According to HISS, W3MoS3Se5 (P3m1) (+1% biaxial strain in the (0001) plane) has a theoretical band gap of 0.86 eV.
At the hybrid DFT (HSE06) level, Li5CuO4 (C2/m) (-1.5% biaxial strain in the (100) plane) shows a longest distance from O to its first shell of neighbours of 1.953 Å and a strain normal to the (100) plane of 1.139 %.